Simulation summary

Within HSE06 on r2SCAN geometries, a Ga atom (bonded to 5 O; 2.96 Å from the defect) at interstitial H (charge -1; as H on metal; nearest metals Ga at 1.6 Å, Ga at 2.4 Å, Ga at 2.6 Å, Ga at 2.9 Å and Ga at 2.9 Å) in non-crystalline Ga2O3 (remark: such values missed their lab check; a learned potential made the glass; the structure isn't a minimum in HSE06; usually not the lowest form at this charge) is found to have a NQCC C_Q for Ga-71 of 5.8 MHz.

Within DD-r2SCAN, a rhenium substitutional on zirconium in monoclinic zirconium dioxide (total magnetic moment 2 μB for q = -1 and 1 μB for q = -2, metastable configuration at q = -2) (remark: one charge is never the lowest (negative U)) is found to have a configuration coordinate displacement ΔQ for the -1/-2 transition of 4.86 amu^½ Å and a largest atomic displacement between the -1 and -2 charge states of 0.33 Å.

the Ru(0001) surface reaction H* + Al(CH3)* → CH4* + Al* was studied in harmonic transition-state theory on optB88-vdW//rev-vdW-DF2 (remark: the same calculation in rev-vdW-DF2 missed its lab check on barriers), where its log10 of the forward rate constant in site⁻¹ s⁻¹ at 200 °C and unit coverages equals -6.1, its log10 of the forward rate constant in site⁻¹ s⁻¹ at 300 °C and unit coverages equals -2.8, its log10 of the forward rate constant in site⁻¹ s⁻¹ at 400 °C and unit coverages equals -0.5 and its log10 k_b (s⁻¹ per site, unit coverages) at 300 °C equals 2.0.

TiBr4 adsorbed on Al-terminated γ-TiAl(110) was studied in rev-vdW-DF2 (remark: this method missed its lab check), where its adsorbate binding energy (negative = attractive) equals -2.39 eV and its formation energy relative to Ti(s), HBr(g) and H2(g) equals -7.28 eV.

(1,3-cyclohexadiene)(p-cymene)ruthenium adsorbed on a full inhibitor layer of (dimethylamino)trimethylsilane (bound by SiMe3(NMe2) + H* → SiC3H9* + C2H7N; 2.8 per nm²) on OH-terminated amorphous SiO2 (4.1 OH nm⁻²) (1.45 nm² surface unit cell) was studied in HSE06-D3(BJ)//r2SCAN+rVV10 (remark: not checked against measurements; one patch of a glass that a learned potential made; the slab has a lower form), where its energy change on adsorption of the intact molecule (negative if bound) equals -0.73 eV.

Within scalar-relativistic r2SCAN, an isolated pair of neutral I and Lu atoms (lowest electronic state found, spin-unrestricted) is found to have a net number of unpaired electrons at 0.45 Å of 2, a net number of unpaired electrons at 0.5 Å of 0.00, a net number of unpaired electrons at 0.6 Å of 0.00, a net number of unpaired electrons at 0.7 Å of 0.00, a net number of unpaired electrons at 0.8 Å of 0.00 and a net number of unpaired electrons at 0.9 Å of 0.00.

The vacancy in diamond (carbon) (overall spin moment 3 μB when the defect charge is -1, 2 μB when it is -2) was studied in HISS (remark: this method missed its lab check), where its double acceptor level (-/2-) above E_v equals 5.34 eV and its double acceptor level (-/2-) below E_c equals 0.68 eV.

An O atom (bonded to 2 In and 2 Zn; 3.58 Å from the defect) at an O vacancy holding two H (charge +2; as one H on metal and a hydroxyl; the missing O was bonded to 1 In, 1 Ga and 1 Zn; nearest metals Ga at 1.6 Å, Zn at 2.0 Å, Zn at 3.0 Å, In at 3.0 Å and In at 3.6 Å) in a-InGaZnO4 at a low density of 5.24 g/cm³ was studied in HSE06 on r2SCAN geometries (remark: such values missed their lab check; a learned potential made the glass; the sign means little, as η is near 1), where its ¹⁷O QCC (C_Q) equals 2.98 MHz.

copper (Cu) [Fm-3m] (pulled along [100] under a steady isostatic pressure of 4 GPa, otherwise free to deform, stress and strain zeroed after pressurization) was studied in r²SCAN (remark: past the first instability in r2SCAN), where its transverse strain ε_[010] under an applied tensile strain of 10% equals -3.3 %, its transverse strain ε_[010] under an applied tensile strain of 12.5% equals -3.9 %, its transverse strain ε_[010] under an applied tensile strain of 15% equals -4.3 %, its transverse strain ε_[010] under an applied tensile strain of 17.5% equals -4.8 %, its transverse strain ε_[010] under an applied tensile strain of 20% equals -5.1 % and its transverse strain ε_[010] under an applied tensile strain of 22.5% equals -5.4 %.

Within HSE, an aluminum substitutional on silicon in sinoite (disilicon dinitride oxide) (lowest-energy structure taken separately for each charge) (remark: the supercell may bias an open shell's anisotropy; not checked against measurements) is found to have a rate of change of formation energy with (001) in-plane biaxial tensile strain at charge 0 of -91 meV/% and a formation energy change per unit tensile strain under [100] uniaxial stress, defect charge 0 of -47 meV/%.

Within r²SCAN, tungsten disilicide (WSi2) [I4/mmm] (C11b-type, [001] compression, transverse and shear stresses relaxed) (remark: past the first instability in r2SCAN) is found to have a lateral strain ε_lat normal to the plane containing the load axis and [100] at 18% longitudinal compressive strain of 5.7 %, a lateral strain ε_lat normal to the plane containing the load axis and [100] at 20% longitudinal compressive strain of 6.7 %, a lateral strain ε_lat normal to the plane containing the load axis and [100] at 22% longitudinal compressive strain of 7.3 %, a lateral strain ε_lat normal to the plane containing the load axis and [100] at 24% longitudinal compressive strain of 8.0 %, a lateral strain ε_lat normal to the plane containing the load axis and [100] at 26% longitudinal compressive strain of 8.9 % and a lateral strain ε_lat normal to the plane containing the load axis and [100] at 28% longitudinal compressive strain of 9.9 %.

a slab model of the orthorhombic Pca21 Hf0.5Zr0.5O2 (001) surface (free-standing, 6 cation layers) (alternating hafnium and zirconium planes, polar c axis, 1 HCl taken up for every 26 Å² of each face, faces designated by the polarization as cut) was studied in r2SCAN+rVV10 (remark: not checked against measurements; the film left that phase as it relaxed, and what it became depends on the search), where its mean bond length of Cl bound to 1 cation (at the polarization's positive face) equals 2.47 Å, its mean Bader charge of Cl bound to 1 cation (at the polarization's positive face) equals -0.65 e, its mean bond distance from O to its 2 nearest-neighbor cations at the surface the polarization points toward equals 1.94 Å, its mean QTAIM charge of O with 2 nearest-neighbour cations at the polarisation's positive face equals -1.18 e, its mean bond distance from O to its 4 nearest-neighbor cations at the surface the polarization points toward equals 2.20 Å and its mean QTAIM charge of O with 4 nearest-neighbour cations at the polarisation's positive face equals -1.37 e.

the hydrogen–platinum neutral-atom pair in isolation (lowest electronic state found, interaction energy divided by the bare nuclear Coulomb repulsion) was studied in scalar-relativistic r2SCAN (remark: not checked against measurements; lacks spin-orbit coupling, which matters here), where its screening function Φ(R = 1 Å) equals 0.00365, its screening function Φ(R = 1.1 Å) equals 0.000400, its screening function Φ(R = 1.2 Å) equals -0.00185 and its screening function Φ(R = 1.3 Å) equals -0.00337.

Er-doped monoclinic HfO2 (P21/c) with Er on 6.25% of cation sites and charge-compensating vacancies on 1.56% of O sites (stress-free, Hf30Er2O63 SQS supercell, one configuration) was studied in HSE, where its mean static dielectric constant at fixed strain equals 16.7, its lowest principal static dielectric constant at constant strain equals 14.4, its intermediate principal value of the clamped static dielectric tensor equals 17.1 and its largest principal static relative permittivity ε^S equals 18.6.

the reaction SiN* → N* + Si* on Al/Rh-terminated RhAl(110) was studied in RPBE//rev-vdW-DF2 (remark: only an estimate, as no saddle converged), where its energy barrier for the surface reaction from the adsorbed initial state equals 1.23 eV.

Within r2SCAN on HSE06 geometries, a complex of a vacancy on the aluminum sublattice and a vacancy on the nitrogen sublattice in wurtzite aluminum nitride [P63mc] (charge -1, spin 1/2, about Cs symmetry, nucleus: Al with 4 N at 1.88 to 1.90 Å, 3.02 Å from the atom with the most spin, mean of 2 alike) is found to have a ²⁷Al quadrupolar coupling constant of -2.17 MHz and an integrated spin magnetization in the atom's Voronoi volume of 0.003 electrons.

Within ωB97M-V//ωB97X-D3(BJ), HfF2⁻ formation by gas-phase elimination of atomic Cl from HfF2Cl⁻ (remark: not checked against measurements) is found to have a fragmentation energy at 0 K of 5.49 eV.

gaseous Al(CH3CH(CH2)CH3)2(Me-amd) (10 Pa in 100 Pa of N2, Me-amd: N,N'-dimethylacetamidinate) was studied in unimolecular rate theory on ωB97M-V//PBE0-D3(BJ) (remark: this method missed its lab check on main-group rates; faster routes may be missing), where its base-10 logarithm of the total one-step unimolecular dissociation rate in s⁻¹ at 100 °C equals -18.2, its base-10 logarithm of the total one-step unimolecular dissociation rate in s⁻¹ at 200 °C equals -11.6, its base-10 logarithm of the total one-step unimolecular dissociation rate in s⁻¹ at 300 °C equals -7.2, its base-10 logarithm of the total one-step unimolecular dissociation rate in s⁻¹ at 400 °C equals -4.0 and its T at which k_uni,tot = 0.01 s⁻¹ (one-step decomposition) equals 475 °C.

Within transition-state theory on optB88-vdW//r2SCAN+rVV10, tetrakis(tert-butoxo)hafnium adsorbed on a full inhibitor layer of acetylacetone (enol) (bound by Hacac → C5H7O2* + ½ H2; 2.7 per nm²) on clean tungsten (110) surface (lateral cell area 1.48 nm², under 10 Pa of gas) (remark: not checked against measurements; with estimated vibrations) is found to have a log10 of the equilibrium fractional coverage by the intact molecule at 250 °C, ignoring reactions of -7.0.

The bound H–vacancy pair, with the vacancy on the Ti site, in titanium trialuminide (TiAl3) [I4/mmm] (H with 1 Ti and 3 Al neighbors, including Ti vacancy formation, chemical potentials from gaseous H2 for H and the pure element for Ti) was studied in r2SCAN+rVV10 on rescaled r2SCAN geometries (remark: not checked against measurements; a site further from the vacancy may bind it more), where its heat of solution without zero-point correction equals 2.96 eV and its ZPE-corrected solution energy (ZPE from r2SCAN) equals 2.99 eV.

The reaction SiH4(g) + H* → SiH3* + H2(g) (exchange with a surface group; the molecule's H atom bonds to the surface group's H atom, and the rest of the molecule stays on the surface) at a surface N atom on H-covered GaN(000-1) surface (three out of four top-layer atoms carry H, 1.05 nm² simulation cell) was studied in r2SCAN+rVV10, where its zero-point energy correction to the activation energy from the adsorbed state equals -0.15 eV, its ΔZPE of the transition state relative to the separated reactants equals -0.08 eV, its zero-point energy correction to the adsorption energy before reaction equals 0.06 eV and its difference in zero-point energy between the separated products and the separated reactants (products minus reactants) equals -0.17 eV.

Tricarbonyl(trimethylenemethane)ruthenium adsorbed on a full inhibitor layer of trimethoxy(propyl)silane (bound by Si(nPr)(OMe)3 → SiC5H13O2* + CH2O* + ½ H2; 2.0 per nm²), less one molecule per cell, on clean molybdenum (110) surface (1.54 nm² surface unit cell) was studied in r2SCAN+rVV10 (remark: not checked against measurements; the adsorbed molecule has taken so much charge that it has all but reacted), where its energy change on adsorption of the intact molecule (negative if bound) equals -5.48 eV.

Within r2SCAN+rVV10, the reaction H* + H* → H2(g) (recombinative desorption) at neighbouring atoms of two dimers in one row (Si-H and Si-H) on H-covered Si(001)-2×1, with one C atom in the nearest like top site that isn't bonded to the site (2.36 nm² cell) is found to have a d(H–H) at the TS (bond formed) of 0.82 Å, a TS bond length of the shorter of the two Si–H bonds that are cleaved of 2.21 Å, a transition-state interatomic distance of the Si–H bond broken in the reaction, larger of two values of 2.22 Å and a lower bound on the magnitude of the imaginary frequency at the transition state of 439 1/cm.

Within CCSD(T)//ωB97X-D3(BJ), the gas-phase dissociative electron attachment e⁻ + nPr → CH3CH2CH + H⁻ (parent molecule: propyl radical) (remark: not checked against measurements; a ground state's spin is unsure) is found to have a minimum energy thermochemically required for the reaction at 0 K of 3.87 eV.